[DFT-r2SCAN] amorphous-phase InGaZnO₄, O atom (of a hydroxyl; neighbours Zn at 1.98 Å (which has 5 O), Zn at 2.14 Å (5 O), In at 2.36 Å (6 O); H at 0.967 Å; 0.97 Å from the defect) at interstitial H (charge -1; as a hydroxyl; nearest metals Zn at 2.5 Å, Zn at 2.5 Å, Ga at 2.7 Å, In at 2.9 Å and Ga at 3.0 Å) (remark: not checked against measurements; a learned potential made the glass; it may ionize in a larger cell; metals trap two of the electrons, and in HSE06 such forms are almost never as stable as charge +1; without the cell's charged background, about 0.2 eV higher per unit of positive charge; with the core hole its sign may differ): ΔEB(O 1s, initial state) with respect to the pristine-film O average = 0.41 eV, initial-state oxygen 1s core-electron binding energy minus that of the same atom without the defect = 0.98 eV